First-principles data

Within PBE+D3(BJ), trigonal I1 Nb1 Sb1 [P3m1, No. 156] is found to have an energy of formation of -0.2 eV/atom.